compound & functional & remark & log10(k_rev/s⁻¹) at 300 °C, per site at unit coverages \\
\hline
the reaction TiCpCl2* → TiCl2* + (Cp)* on Si-terminated C49-TiSi2(021) (axes a < c < b) & harmonic transition-state theory on optB88-vdW//rev-vdW-DF2 & the same calculation in rev-vdW-DF2 missed its lab check on barriers; a much lower path may exist; DFT didn't follow the whole path & 8.0 \\